Computed values

[B3LYP] bromargyrite (silver monobromide): ν_TO(Γ) = 52.9 1/cm [lab value: zone-centre TO phonon 79.6 cm⁻¹ (rock-salt)]
[HSEsol] scheelite strontium tungsten oxide (remark: the highest polar mode's): ν_TO(Γ) = 827 1/cm